First-principles data

crystal & space group & theory & excess enthalpy over a mechanical mixture of Imm2 YScInN$_{3}$ and Imm2 YScAlN$_{3}$ [meV atom⁻¹] & directionally averaged hole effective mass (harmonic mean) [mₑ] \\
\hline
monoclinic Y$_{2}$Sc$_{2}$AlInN$_{6}$ & C2, no. 5 & GGA-PBE & 3.425 & 0.507 \\